Calculated properties

We ran transition-state theory on optB88-vdW//r2SCAN+rVV10 on HfCl4 adsorbed on a full inhibitor layer of 3-hexyne (bound by hexyne → C6H9* + ½ H2; 3.4 per nm²), less one molecule per cell, on clean tungsten (110) surface (simulation cell cross-section 1.48 nm²) (remark: not checked against measurements; with estimated vibrations) and found that its molecular desorption activation energy from the local Arrhenius slope at 250 °C is 0.62 eV, its log10 of the first-order rate constant for molecular desorption in s⁻¹ at 150 °C is 9.1, its log10 of the first-order rate constant for molecular desorption in s⁻¹ at 250 °C is 10.5 and its log10 of the first-order rate constant for molecular desorption in s⁻¹ at 350 °C is 11.4.
When (cyclopentadienyl)tris(dimethylamido)hafnium adsorbed on a full inhibitor layer of butanethiol (bound by BuSH → C4H9S* + ½ H2; 6.1 per nm²), less one molecule per cell, on clean copper (111) surface (simulation cell cross-section 1.48 nm²) is calculated with transition-state theory on r2SCAN+rVV10 (remark: not checked against measurements; with estimated vibrations), the molecular desorption activation energy from the local Arrhenius slope at 250 °C is 0.66 eV, the log10 of the desorption prefactor of the molecularly adsorbed species in s⁻¹ at 250 °C is 19.1, the log10 of the first-order rate constant for molecular desorption in s⁻¹ at 150 °C is 11.3 and the log10 of the first-order rate constant for molecular desorption in s⁻¹ at 250 °C is 12.8.
When H2O adsorbed on a full inhibitor layer of ethanol (bound by EtOH + OH* → C2H5O* + H2O; 3.4 per nm²) on amorphous SiO2 film surface with an areal OH density of 4.1/nm² (simulation cell cross-section 1.45 nm²) is calculated with transition-state theory on ωB97M-V//r2SCAN+rVV10 (remark: r2SCAN+rVV10 missed its lab check on layers' densities and losses; one patch of a glass that a learned potential made; the slab has a lower form), the molecular desorption activation energy from the local Arrhenius slope at 250 °C is 0.44 eV, the log10 of the first-order rate constant for molecular desorption in s⁻¹ at 150 °C is 11.3, the log10 of the first-order rate constant for molecular desorption in s⁻¹ at 250 °C is 12.3 and the log10 of the first-order rate constant for molecular desorption in s⁻¹ at 350 °C is 12.9.
We ran transition-state theory on r2SCAN+rVV10 on Mo(CO)6 adsorbed on a-Si3N4 with 4.3 F/nm² and 4.3 NH/nm² (simulation cell cross-section 1.16 nm²) (remark: not checked against measurements; one patch of a glass that a learned potential made; the slab has a lower form) and found that its molecular desorption activation energy from the local Arrhenius slope at 250 °C is 0.49 eV, its log10 of the desorption prefactor of the molecularly adsorbed species in s⁻¹ at 250 °C is 16.8, its log10 of the first-order rate constant for molecular desorption in s⁻¹ at 150 °C is 11.0, its log10 of the first-order rate constant for molecular desorption in s⁻¹ at 250 °C is 12.1 and its log10 of the first-order rate constant for molecular desorption in s⁻¹ at 350 °C is 12.8.
We ran transition-state theory on rev-vdW-DF2//r2SCAN+rVV10 on trimethylaluminium adsorbed on a full inhibitor layer of acetic acid (bound by AcOH → C2H3O2* + ½ H2; 7.6 per nm²) on clean ruthenium (0001) surface (simulation cell cross-section 1.57 nm²) (remark: not checked against measurements; the inhibitors move aside, over an unknown barrier; with estimated vibrations) and found that its molecular desorption activation energy from the local Arrhenius slope at 250 °C is 0.65 eV, its log10 of the first-order rate constant for molecular desorption in s⁻¹ at 150 °C is 10.8 and its log10 of the first-order rate constant for molecular desorption in s⁻¹ at 250 °C is 12.3.
We ran transition-state theory on optB88-vdW//r2SCAN+rVV10 on bis(acetylacetonato)dioxomolybdenum adsorbed on clean molybdenum (110) surface (simulation cell cross-section 1.54 nm²) (remark: not checked against measurements; the adsorbed molecule has a nearly broken bond) and found that its molecular desorption activation energy from the local Arrhenius slope at 250 °C is 5.70 eV, its log10 of the first-order rate constant for molecular desorption in s⁻¹ at 150 °C is -45.5, its log10 of the first-order rate constant for molecular desorption in s⁻¹ at 250 °C is -32.5, its log10 of the first-order rate constant for molecular desorption in s⁻¹ at 350 °C is -23.7 and its log10 of the first-order rate constant for molecular desorption in s⁻¹ at 450 °C is -17.3.
We ran transition-state theory on rev-vdW-DF2//r2SCAN+rVV10 on tetrakis(dimethylamido)hafnium adsorbed on bare TiSi2 (C54) (001) (simulation cell cross-section 1.57 nm²) (remark: not checked against measurements; the slab has a lower form) and found that its molecular desorption activation energy from the local Arrhenius slope at 250 °C is 3.09 eV, its log10 of the first-order rate constant for molecular desorption in s⁻¹ at 150 °C is -13.1, its log10 of the first-order rate constant for molecular desorption in s⁻¹ at 250 °C is -6.0, its log10 of the first-order rate constant for molecular desorption in s⁻¹ at 350 °C is -1.3 and its log10 of the first-order rate constant for molecular desorption in s⁻¹ at 450 °C is 2.1.
We ran transition-state theory on HSE06-D3(BJ)//r2SCAN+rVV10 on MoOF4 adsorbed on a full inhibitor layer of acetylacetone (enol) (bound by Hacac + OH* → C5H7O2* + H2O; 3.6 per nm²), less one molecule per cell, on amorphous Al2O3 film surface with an areal OH density of 7.2/nm² (simulation cell cross-section 1.11 nm²) (remark: not checked against measurements; one patch of a glass that a learned potential made; the slab has a lower form; with estimated vibrations) and found that its molecular desorption activation energy from the local Arrhenius slope at 400 °C is 1.09 eV, its log10 of the first-order rate constant for molecular desorption in s⁻¹ at 250 °C is 7.6, its log10 of the first-order rate constant for molecular desorption in s⁻¹ at 400 °C is 9.9 and its log10 of the first-order rate constant for molecular desorption in s⁻¹ at 550 °C is 11.4.
When MoCl5 adsorbed on a full inhibitor layer of HCOOH (bound by HCOOH → CHO2* + ½ H2; 5.6 per nm²), less one molecule per cell, on clean TiN(100) (simulation cell cross-section 1.78 nm²) is calculated with transition-state theory on r2SCAN+rVV10 (remark: not checked against measurements; with estimated vibrations), the molecular desorption activation energy from the local Arrhenius slope at 400 °C is 2.88 eV, the log10 of the desorption prefactor of the molecularly adsorbed species in s⁻¹ at 400 °C is 19.3, the log10 of the first-order rate constant for molecular desorption in s⁻¹ at 250 °C is -8.5, the log10 of the first-order rate constant for molecular desorption in s⁻¹ at 400 °C is -2.3 and the log10 of the first-order rate constant for molecular desorption in s⁻¹ at 550 °C is 1.6.
We ran transition-state theory on ωB97M-V//r2SCAN+rVV10 on tetrakis(dimethylamido)hafnium adsorbed on a full inhibitor layer of trimethoxy(phenyl)silane (bound by SiPh(OMe)3 + H* → SiC8H11O2* + CH4O; 2.5 per nm²), less one molecule per cell, on amorphous HfO2 with 6.7 OH per nm² (1.19 nm² cell) (remark: not checked against measurements; one patch of a glass that a learned potential made; the reference layer relaxed to a lower form; with estimated vibrations) and found that its molecular desorption activation energy from the local Arrhenius slope at 250 °C is 0.99 eV, its log10 of the first-order rate constant for molecular desorption in s⁻¹ at 150 °C is 7.2, its log10 of the first-order rate constant for molecular desorption in s⁻¹ at 250 °C is 9.5 and its log10 of the first-order rate constant for molecular desorption in s⁻¹ at 350 °C is 11.0.
We ran transition-state theory on optB88-vdW//r2SCAN+rVV10 on tetrakis(ethylmethylamido)hafnium adsorbed on amorphous Ta2O5 film surface with an areal OH density of 4.7/nm² (simulation cell cross-section 1.27 nm²) (remark: not checked against measurements; crowded by its periodic images; one patch of a glass that a learned potential made; the slab has a lower form) and found that its molecular desorption activation energy from the local Arrhenius slope at 250 °C is 2.07 eV, its log10 of the first-order rate constant for molecular desorption in s⁻¹ at 150 °C is -2.4, its log10 of the first-order rate constant for molecular desorption in s⁻¹ at 250 °C is 2.4, its log10 of the first-order rate constant for molecular desorption in s⁻¹ at 350 °C is 5.5 and its log10 of the first-order rate constant for molecular desorption in s⁻¹ at 450 °C is 7.8.
We ran transition-state theory on r2SCAN+rVV10 on bis(ethylcyclopentadienyl)ruthenium adsorbed on a full inhibitor layer of acetylacetone (enol) (bound by Hacac + OH* → C5H7O2* + H2O; 2.8 per nm²), less one molecule per cell, on Cu2O(100) with 5.6 bridging OH per nm² (a model of copper's native oxide) (1.43 nm² cell) (remark: not checked against measurements; with estimated vibrations) and found that its molecular desorption activation energy from the local Arrhenius slope at 250 °C is 0.81 eV, its log10 of the desorption prefactor of the molecularly adsorbed species in s⁻¹ at 250 °C is 18.2, its log10 of the first-order rate constant for molecular desorption in s⁻¹ at 150 °C is 8.5, its log10 of the first-order rate constant for molecular desorption in s⁻¹ at 250 °C is 10.4 and its log10 of the first-order rate constant for molecular desorption in s⁻¹ at 350 °C is 11.7.